{"formula": "Dy3S2Cl5", "sg": "Pnma", "xc": "r²SCAN+rVV10", "mass per unit volume [g/cm3]": 5.29, "formation energy with respect to competing phases [meV/atom]": -2}
{"formula": "trigonal NiAsO₃", "sg": "No. 162", "xc": "HSE06, on the structure from r²SCAN+U, of the electrons alone, at long wavelengths", "optical index n": 1.972, "Δn": 0.152}
{"formula": "tetragonal Sr₂ZnN₂", "sg": "No. 139", "xc": "QSGW with the vertex", "QP energy gap at the vertex-corrected QSGW level [eV]": 2.31, "vertex-corrected QSGW direct band gap [eV]": 2.31}
{"formula": "CuMnO2", "sg": "C2/m", "xc": "r²SCAN+U", "formation energy per atom [eV atom⁻¹]": -1.51}
{"formula": "Bi7RhSi8O28", "sg": "P1", "xc": "r²SCAN", "mass per unit volume [g/cm3]": 6.44, "formation energy with respect to competing phases [meV/atom]": 67, "cohesive energy (E_coh) [eV atom⁻¹]": 5.34}
{"formula": "perovskite KNiF3", "sg": "Pm-3m", "xc": "r²SCAN", "cell volume per atom [Å³/atom]": 12.9}
{"formula": "rhombohedral TbBr (0001)", "sg": "No. 166", "xc": "r²SCAN+D4", "surface energy per unit area [J m-2]": 0.09}
{"formula": "Ag2HgSnS4", "sg": "Pmn21", "case": "interstitial Ni", "xc": "the study of a defect (r²SCAN+rVV10, against HSE06's band edges)", "energy of formation of the defect with the Fermi energy at the gap centre, in the growth limit that favours it [eV]": 1.69, "interstitial formation energy at mid-gap (elemental reference) [eV]": 0.71}
{"formula": "Ba(BrO3)2·H2O", "sg": "C2/c", "case": "(20-1) surface", "xc": "r²SCAN+rVV10", "remark": "about 0.3 eV less on a face of like energy", "χ (semilocal DFT) [eV]": 2.71, "depth of the valence band maximum below the vacuum level in semilocal DFT [eV]": 7.46}
{"formula": "orthorhombic Ni₂SiP", "sg": "No. 61", "xc": "r²SCAN", "net spin moment [μB/atom]": 0.00}
{"formula": "Ti32C24N8F", "sg": "Cm", "case": "no spin", "xc": "r²SCAN", "mass per unit volume [g/cm3]": 5.01, "cohesive energy (E_coh) [eV atom⁻¹]": 6.95, "density of states at the Fermi energy [per eV per atom]": 0.24}
{"formula": "orthorhombic Sr₄(CN₂)N₂", "sg": "No. 62", "xc": "r²SCAN, averaged at 300 K, over all directions", "average hole effective mass [m0]": 5.36}
{"formula": "triclinic ordered Zr₀.₈₇₅Ti₀.₁₂₅O₂", "sg": "No. 1", "xc": "r²SCAN", "cell volume per atom [Å³/atom]": 11.3}
{"formula": "orthorhombic Sm₃GaS₆ (131)", "sg": "No. 36", "xc": "r²SCAN", "surface energy per unit area [J m-2]": 0.69}
{"formula": "orthorhombic Nb₂Ni₅", "sg": "No. 72", "xc": "r²SCAN", "calculated bandgap [eV]": 0.00}
{"formula": "tetragonal Ti₄TaAl₃", "sg": "No. 140", "xc": "r²SCAN", "modulus of elasticity in shear [GPa]": 61, "E-modulus [GPa]": 158}
{"formula": "monoclinic Ti₅VC₃ (101)", "sg": "No. 12", "xc": "r²SCAN", "surface energy per unit area [J m-2]": 2.08}
{"formula": "Mg4Ag2Ga5", "sg": "P2/m", "case": "(203) surface", "xc": "r²SCAN", "electron work function [eV]": 4.14}
{"formula": "RuB", "sg": "P-6m2", "xc": "GGA-PBEsol", "formation energy per atom [eV atom⁻¹]": -0.36}
{"formula": "monoclinic NaCu₂NbS₄", "sg": "No. 7", "case": "spin polarisation off", "xc": "r²SCAN", "formation energy per atom [eV atom⁻¹]": -0.91}
{"formula": "tetragonal Mg₈Al (301)", "sg": "No. 139", "xc": "r²SCAN+rVV10", "surface energy per unit area [J m-2]": 0.70}
{"formula": "Ca5Ge2Bi", "sg": "I4/mcm", "xc": "r²SCAN+rVV10", "mass per unit volume [g/cm3]": 4.07, "formation energy with respect to competing phases [meV/atom]": -17, "cohesive energy (E_coh) [eV atom⁻¹]": 3.59, "density of states at the Fermi energy [per eV per atom]": 0.06}
{"formula": "rutile SnO₂", "sg": "No. 136", "xc": "an optimally tuned hybrid with spin-orbit coupling", "calculated bandgap [eV]": 3.54, "measured": "band gap 3.7 eV (rutile)"}
{"formula": "NbIrGe", "sg": "Pnma", "case": "interstitial Be", "xc": "r²SCAN", "Be–host binding energy for a single guest atom [eV]": -1.79, "relaxation volume of one Be interstitial [Å³]": 9.1, "net cell magnetic moment change ΔM for one added Be atom [Bohr magnetons]": 0.00}
{"formula": "K2ZnGeS4", "sg": "I-4", "xc": "r²SCAN", "ionisation energy of a hydrogen-like donor [meV]": 97.7, "hydrogenic donor radius [Å]": 8.4, "effective static dielectric constant seen by a point charge": 9.3}
{"formula": "hexagonal Ca₃SbBO₃", "sg": "No. 194", "case": "F in an interstitial position", "xc": "the study of a defect (r²SCAN, against HSE06's band edges, with one trapped carrier's self-interaction removed)", "energy of formation of the defect with the Fermi energy at the gap centre, in the growth limit that favours it [eV]": 1.17, "interstitial formation energy at mid-gap (elemental reference) [eV]": -4.03}
{"formula": "rhombohedral BiFe(BO₃)₂", "sg": "No. 148", "xc": "r²SCAN+U", "mass per unit volume [g/cm3]": 5.85, "formation energy with respect to competing phases [meV/atom]": 11}
{"formula": "monoclinic NaTa₃O₈", "sg": "No. 15", "xc": "r²SCAN", "ion-clamped dielectric constant (r²SCAN)": 4.56}
{"formula": "trigonal AcPtI", "sg": "No. 164", "xc": "derived from a search for surface states (r²SCAN)", "surface-to-bulk band gap ratio (semilocal DFT) [%]": 100}
{"formula": "rhombohedral Zr₇GeV₁₆O₅₆", "sg": "No. 148", "xc": "HSE", "calculated min. direct gap [eV]": 4.05, "calculated electronic band gap Eg with SOC included [eV]": 4.03}
{"formula": "MgIrB", "sg": "P6222", "xc": "r²SCAN+rVV10", "mass per unit volume [g/cm3]": 10.03, "formation energy with respect to competing phases [meV/atom]": -4, "cohesive energy (E_coh) [eV atom⁻¹]": 5.71, "density of states at the Fermi energy [per eV per atom]": 0.24}
{"formula": "argyrodite Ag₇PS₆", "xc": "r²SCAN", "modulus of elasticity in shear [GPa]": 14, "E-modulus [GPa]": 38}